With r2SCAN, we obtain for CrPdPt₆ [P4/mmm, #123] a plasma frequency of 5.20 eV, a rms Fermi velocity of 3.55 ×10⁵ m/s, a resistivity times mean free path of 7.27 ×10⁻¹⁶ Ω m², a lowest plasma frequency of 4.45 eV, a highest plasma frequency of 5.54 eV and a resistivity times mean free path along best axis of 6.60 ×10⁻¹⁶ Ω m².
With r²SCAN+rVV10, we obtain for Y₈Sn₃Te₄Se [R3̄m, #166] a plasma frequency of 3.31 eV, a rms Fermi velocity of 6.86 ×10⁵ m/s, a resistivity times mean free path of 31.0 ×10⁻¹⁶ Ω m², a lowest plasma frequency of 3.26 eV, a highest plasma frequency of 3.33 eV and a resistivity times mean free path along best axis of 30.6 ×10⁻¹⁶ Ω m².
Calculations on Hf3Zr2In2 [C2/m] with r2SCAN yield a plasma frequency of 2.54 eV, a rms Fermi velocity of 2.84 ×10⁵ m/s, a resistivity times mean free path of 23.7 ×10⁻¹⁶ Ω m², a lowest plasma frequency of 2.38 eV, a highest plasma frequency of 2.72 eV and a resistivity times mean free path along best axis of 20.8 ×10⁻¹⁶ Ω m².
Calculations on La₄PTe₃ [Cmmm, #65] with r²SCAN+rVV10 yield a plasma frequency of 2.73 eV, a rms Fermi velocity of 4.32 ×10⁵ m/s, a resistivity times mean free path of 30.4 ×10⁻¹⁶ Ω m², a lowest plasma frequency of 2.49 eV, a highest plasma frequency of 2.86 eV and a resistivity times mean free path along best axis of 28.3 ×10⁻¹⁶ Ω m².
Calculations on Ca₂RhPd₃Ge₄ [P4̄m2, #115] with r2SCAN yield a plasma frequency of 4.51 eV, a rms Fermi velocity of 5.89 ×10⁵ m/s, a resistivity times mean free path of 15.2 ×10⁻¹⁶ Ω m², a lowest plasma frequency of 2.16 eV, a highest plasma frequency of 5.31 eV and a resistivity times mean free path along best axis of 10.9 ×10⁻¹⁶ Ω m².
With r2SCAN, we obtain for TiTaFeRu [F4̄3m, #216] a plasma frequency of 3.97 eV, a rms Fermi velocity of 4.49 ×10⁵ m/s and a resistivity times mean free path of 14.4 ×10⁻¹⁶ Ω m².
Calculations on ScMgIn2 [P4/mmm] with r2SCAN yield a plasma frequency of 4.95 eV, a rms Fermi velocity of 8.12 ×10⁵ m/s, a resistivity times mean free path of 16.9 ×10⁻¹⁶ Ω m², a lowest plasma frequency of 4.93 eV, a highest plasma frequency of 5.00 eV and a resistivity times mean free path along best axis of 16.6 ×10⁻¹⁶ Ω m².
With r²SCAN+rVV10, we obtain for Mg₂In₅Bi₅ [C2/m, #12] a plasma frequency of 3.46 eV, a rms Fermi velocity of 6.39 ×10⁵ m/s, a resistivity times mean free path of 28.7 ×10⁻¹⁶ Ω m², a lowest plasma frequency of 2.54 eV, a highest plasma frequency of 4.01 eV and a resistivity times mean free path along best axis of 21.7 ×10⁻¹⁶ Ω m².
Calculations on AuAlSn [P4/nmm, #129] with r2SCAN yield a plasma frequency of 7.98 eV, a rms Fermi velocity of 12.7 ×10⁵ m/s, a resistivity times mean free path of 10.3 ×10⁻¹⁶ Ω m², a lowest plasma frequency of 5.86 eV, a highest plasma frequency of 8.85 eV and a resistivity times mean free path along best axis of 8.71 ×10⁻¹⁶ Ω m².
With r2SCAN, we obtain for Y2MgIn9 [P4/mmm] a plasma frequency of 5.90 eV, a rms Fermi velocity of 8.66 ×10⁵ m/s, a resistivity times mean free path of 12.9 ×10⁻¹⁶ Ω m², a lowest plasma frequency of 5.73 eV, a highest plasma frequency of 5.98 eV and a resistivity times mean free path along best axis of 12.9 ×10⁻¹⁶ Ω m².
Calculations on CaIr₂GaP [P4/nmm, #129] with r2SCAN yield a plasma frequency of 4.35 eV, a rms Fermi velocity of 5.70 ×10⁵ m/s, a resistivity times mean free path of 15.6 ×10⁻¹⁶ Ω m², a lowest plasma frequency of 4.28 eV, a highest plasma frequency of 4.39 eV and a resistivity times mean free path along best axis of 14.5 ×10⁻¹⁶ Ω m².
Calculations on NiPd2Pt5 [I4/mmm] with r2SCAN yield a plasma frequency of 5.15 eV, a rms Fermi velocity of 3.79 ×10⁵ m/s, a resistivity times mean free path of 8.21 ×10⁻¹⁶ Ω m², a lowest plasma frequency of 4.60 eV, a highest plasma frequency of 5.41 eV and a resistivity times mean free path along best axis of 7.46 ×10⁻¹⁶ Ω m².
With r2SCAN, we obtain for Na₃Y₂MnSe₆ [C2/m, #12] a plasma frequency of 0.56 eV, a rms Fermi velocity of 1.53 ×10⁵ m/s, a resistivity times mean free path of 260 ×10⁻¹⁶ Ω m², a lowest plasma frequency of 0.36 eV, a highest plasma frequency of 0.63 eV and a resistivity times mean free path along best axis of 197 ×10⁻¹⁶ Ω m².
With r2SCAN, we obtain for PdPt₂AgB [P4/mmm, #123] a plasma frequency of 2.37 eV, a rms Fermi velocity of 5.27 ×10⁵ m/s, a resistivity times mean free path of 51.9 ×10⁻¹⁶ Ω m², a lowest plasma frequency of 2.26 eV, a highest plasma frequency of 2.42 eV and a resistivity times mean free path along best axis of 42.9 ×10⁻¹⁶ Ω m².
Calculations on Y5HgSe4 [I4/m] with r²SCAN+rVV10 yield a plasma frequency of 2.63 eV, a rms Fermi velocity of 4.51 ×10⁵ m/s, a resistivity times mean free path of 34.0 ×10⁻¹⁶ Ω m², a lowest plasma frequency of 2.51 eV, a highest plasma frequency of 2.86 eV and a resistivity times mean free path along best axis of 27.9 ×10⁻¹⁶ Ω m².
Calculations on Zr₂AgAl₂ [P4/mbm, #127] with r2SCAN yield a plasma frequency of 2.61 eV, a rms Fermi velocity of 3.96 ×10⁵ m/s, a resistivity times mean free path of 29.2 ×10⁻¹⁶ Ω m², a lowest plasma frequency of 2.15 eV, a highest plasma frequency of 3.35 eV and a resistivity times mean free path along best axis of 17.3 ×10⁻¹⁶ Ω m².
With r2SCAN, we obtain for AgIn [P2₁/m, #11] a plasma frequency of 7.44 eV, a rms Fermi velocity of 12.6 ×10⁵ m/s, a resistivity times mean free path of 11.6 ×10⁻¹⁶ Ω m², a lowest plasma frequency of 6.58 eV, a highest plasma frequency of 7.99 eV and a resistivity times mean free path along best axis of 10.3 ×10⁻¹⁶ Ω m².
Calculations on Ca₂HfRh₅Si₂ [P4/mbm, #127] with r2SCAN yield a plasma frequency of 3.65 eV, a rms Fermi velocity of 5.67 ×10⁵ m/s, a resistivity times mean free path of 21.6 ×10⁻¹⁶ Ω m², a lowest plasma frequency of 2.25 eV, a highest plasma frequency of 5.48 eV and a resistivity times mean free path along best axis of 9.62 ×10⁻¹⁶ Ω m².
Calculations on LaRuZn₂ [Pnma, #62] with r2SCAN yield a plasma frequency of 2.61 eV, a rms Fermi velocity of 2.75 ×10⁵ m/s, a resistivity times mean free path of 21.6 ×10⁻¹⁶ Ω m², a lowest plasma frequency of 1.54 eV, a highest plasma frequency of 3.25 eV and a resistivity times mean free path along best axis of 13.4 ×10⁻¹⁶ Ω m².
With r2SCAN, we obtain for La₂W₃Si₄ [P2₁/c, #14] a plasma frequency of 2.23 eV, a rms Fermi velocity of 3.07 ×10⁵ m/s, a resistivity times mean free path of 33.4 ×10⁻¹⁶ Ω m², a lowest plasma frequency of 1.57 eV, a highest plasma frequency of 2.65 eV and a resistivity times mean free path along best axis of 24.8 ×10⁻¹⁶ Ω m².
With r2SCAN, we obtain for ScHfPTe [R3m] a plasma frequency of 1.05 eV, a rms Fermi velocity of 2.84 ×10⁵ m/s, a resistivity times mean free path of 136 ×10⁻¹⁶ Ω m², a lowest plasma frequency of 0.81 eV, a highest plasma frequency of 1.15 eV and a resistivity times mean free path along best axis of 115 ×10⁻¹⁶ Ω m².
With r2SCAN, we obtain for Pd₁₀Au₁₁Sn₃ [P4mm, #99] a plasma frequency of 3.16 eV, a rms Fermi velocity of 5.40 ×10⁵ m/s, a resistivity times mean free path of 28.8 ×10⁻¹⁶ Ω m², a lowest plasma frequency of 1.96 eV, a highest plasma frequency of 3.61 eV and a resistivity times mean free path along best axis of 22.6 ×10⁻¹⁶ Ω m².
With r2SCAN, we obtain for Nb8V2W [C2/m] a plasma frequency of 3.65 eV, a rms Fermi velocity of 2.88 ×10⁵ m/s, a resistivity times mean free path of 11.8 ×10⁻¹⁶ Ω m², a lowest plasma frequency of 3.30 eV, a highest plasma frequency of 4.07 eV and a resistivity times mean free path along best axis of 9.81 ×10⁻¹⁶ Ω m².
With r2SCAN, we obtain for Ca₈Pd₃Au₂ [Cmmm, #65] a plasma frequency of 3.06 eV, a rms Fermi velocity of 4.99 ×10⁵ m/s, a resistivity times mean free path of 27.1 ×10⁻¹⁶ Ω m², a lowest plasma frequency of 2.85 eV, a highest plasma frequency of 3.36 eV and a resistivity times mean free path along best axis of 23.0 ×10⁻¹⁶ Ω m².
With r2SCAN, we obtain for U₂Ir₂Sn [P4/mbm, #127] a plasma frequency of 1.80 eV, a rms Fermi velocity of 1.34 ×10⁵ m/s, a resistivity times mean free path of 23.7 ×10⁻¹⁶ Ω m², a lowest plasma frequency of 1.71 eV, a highest plasma frequency of 1.98 eV and a resistivity times mean free path along best axis of 18.7 ×10⁻¹⁶ Ω m².
Calculations on YSc4Se6 [Cmcm] with r2SCAN yield a plasma frequency of 2.88 eV, a rms Fermi velocity of 4.28 ×10⁵ m/s, a resistivity times mean free path of 26.8 ×10⁻¹⁶ Ω m², a lowest plasma frequency of 0.96 eV, a highest plasma frequency of 3.48 eV and a resistivity times mean free path along best axis of 18.6 ×10⁻¹⁶ Ω m².
With r2SCAN, we obtain for YRuGe [Pnma, #62] a plasma frequency of 2.94 eV, a rms Fermi velocity of 2.76 ×10⁵ m/s, a resistivity times mean free path of 17.0 ×10⁻¹⁶ Ω m², a lowest plasma frequency of 2.12 eV, a highest plasma frequency of 3.71 eV and a resistivity times mean free path along best axis of 11.7 ×10⁻¹⁶ Ω m².
Calculations on TaV₂Sn [P4/mmm, #123] with r2SCAN yield a plasma frequency of 2.64 eV, a rms Fermi velocity of 3.01 ×10⁵ m/s, a resistivity times mean free path of 22.6 ×10⁻¹⁶ Ω m², a lowest plasma frequency of 2.48 eV, a highest plasma frequency of 2.72 eV and a resistivity times mean free path along best axis of 22.1 ×10⁻¹⁶ Ω m².
With r2SCAN, we obtain for Ta₅Sn₂Si [I4/mcm, #140] a plasma frequency of 3.15 eV, a rms Fermi velocity of 4.08 ×10⁵ m/s, a resistivity times mean free path of 21.7 ×10⁻¹⁶ Ω m², a lowest plasma frequency of 2.75 eV, a highest plasma frequency of 3.83 eV and a resistivity times mean free path along best axis of 16.1 ×10⁻¹⁶ Ω m².
Calculations on HfCrAl₄ [Pmma, #51] with r2SCAN yield a plasma frequency of 2.38 eV, a rms Fermi velocity of 3.07 ×10⁵ m/s, a resistivity times mean free path of 28.8 ×10⁻¹⁶ Ω m², a lowest plasma frequency of 1.91 eV, a highest plasma frequency of 2.67 eV and a resistivity times mean free path along best axis of 24.3 ×10⁻¹⁶ Ω m².
Calculations on ScPTe [Pmmn] with r²SCAN+rVV10 yield a plasma frequency of 5.14 eV, a rms Fermi velocity of 8.19 ×10⁵ m/s, a resistivity times mean free path of 17.8 ×10⁻¹⁶ Ω m², a lowest plasma frequency of 0.73 eV, a highest plasma frequency of 6.51 eV and a resistivity times mean free path along best axis of 9.60 ×10⁻¹⁶ Ω m².
With r2SCAN, we obtain for Ti₅WAl₂ [I4/mmm, #139] a plasma frequency of 2.31 eV, a rms Fermi velocity of 2.78 ×10⁵ m/s, a resistivity times mean free path of 27.7 ×10⁻¹⁶ Ω m², a lowest plasma frequency of 2.06 eV, a highest plasma frequency of 2.43 eV and a resistivity times mean free path along best axis of 26.7 ×10⁻¹⁶ Ω m².